Simulation summary

[a learned potential, quasi-harmonic to first order, on a structure that the potential relaxed and DFT didn't] Ru3Ni2La5 in I213: thermal expansion along c at 300 K by a learned potential = 9.7 10⁻⁶/K